WC run on WGaF6 (space group F-43m, No. 216) finished: energy of formation = -2.3 eV/atom
r2SCAN run on Mo3NbCN2 (space group Imm2, No. 44) finished: energy of formation = -0.5 eV/atom
r2SCAN run on PtAgCuAl5 (space group P3m1) finished: energy of formation = -0.3 eV/atom
LDA run on Ge2SSe3 (space group Cm) (remark: doubtful: it includes the strain energy of another functional's geometry) finished: energy of formation = -0.2 eV/atom
r2SCAN run on Mn4GaAl3 (space group Pmmm, No. 47), ferromagnetic order finished: energy of formation = -0.3 eV/atom
HSE06 run on SrAg2F8 (space group I422, No. 97) finished: energy of formation = -1.9 eV/atom
PET-OMAD-S (machine-learned potential) run on MgTl2P2 (space group P6_3/mmc, No. 194) finished: energy of formation = 0.0 eV/atom
r2SCAN+D3(BJ) run on Ti3S4Te2 (space group P-3m1) finished: energy of formation = -1.3 eV/atom